According to HSEsol, MgTiTeO6 (space group P312, no. 149) has a computed band gap of 4.25 eV.
According to r2SCAN+SOC, BaYIn2 (space group P4/mmm) has a computed band gap of 0.00 eV.
According to LDA, costibite (cobalt antimony sulfide) has a computed band gap of 0.00 eV. As measured, CoSbS (phase not stated) has a band gap of 0.69 eV (from high-temperature resistivity, resistivity Arrhenius fit).
At the M08-SO level, NbCoSi (space group F-43m) shows a computed band gap of 3.67 eV.
At the LDA level, Hf2PtS2Se4 (space group P3m1) shows a computed band gap of 0.26 eV.
According to r2SCAN, CsRb5Au2Br4 (space group C2/m, no. 12) ((001) biaxial strain, ε = -1.5%) has a computed band gap of 3.54 eV.
At the HSE06 level, NbGe (space group P6_3/mmc, no. 194) (at the lattice parameters of HfGe) shows a computed band gap of 0.00 eV.
At the M06-SX level, BeZnPb2N4 (space group I-4, no. 82) shows a computed band gap of 0.65 eV.
At the PBE0 level, ZnHgS2 (space group P3m1) shows a computed band gap of 1.90 eV.
At the r2SCAN+rVV10 level, InGaS2Se (space group Cmc2_1, no. 36) shows a computed band gap of 1.92 eV.
At the v2-sregTM level, LiYTe2 (space group P3m1, no. 156) shows a computed band gap of 1.52 eV.
At the LDA level, SnCdSeTe (space group Pmn21) shows a computed band gap of 0.00 eV.